Simulation summary

1. Ca1 Mg5 Ni2 in #71: r²SCAN unscreened Drude ħω_p 5.19 eV, smallest principal Drude plasma energy ħω_p 4.95 eV, lowest plasmon frequency 10.66 eV, plasmonic figure of merit −ε′/ε″ at 633 nm 0.49, absorptance averaged over the solar spectrum in the opaque limit 27 %, visible light transmittance of a 10 nm film 24 %
2. Fe1 Hf3 Ru4 in #123: r²SCAN incompressibility 211 GPa
3. Cl1 La1 O4 Tc1 in #12: r2SCAN shifted to the HSE06 gap calculated optical absorption onset relative to Eg 0.14 eV, energy at which direct absorption first reaches 10 per micrometre 3.79 eV, α_direct at λ = 589 nm 1.1 per μm, ideal solar cell efficiency for a 0.5 μm thick absorber with direct absorption only 10.9 %
4. Ag2 Cu1 F6 in #14: HSE calculated Eg^dir 1.81 eV
5. Cr3 Mo1 in #225: r²SCAN number of electrons in occupied 4d states per Mo atom 5.3, normalized first moment of the occupied Mo 4d projected density of states about EF -2.81 eV, number of electrons in occupied 3d states per Cr atom 5.0, normalized first moment of the occupied Cr 3d projected density of states about EF -2.45 eV
6. F3 O1 Sb1 in #74: r2SCAN+rVV10 electron effective mass along a 0.40 m_e, me*[010] 0.65 m_e, electron effective mass along [001] 0.75 m_e
7. ordered Hf0.5Ti0.5Ni in #166: r²SCAN 400–700 nm absorption cross section per volume of a sphere in water in the small-particle limit 15 μm²/μm³, 700–1350 nm absorption cross section per volume of a sphere in water in the small-particle limit 5.4 μm²/μm³
8. Ba2 Ga1 Te4 in #11: HSE calculated bandgap energy 0.0 eV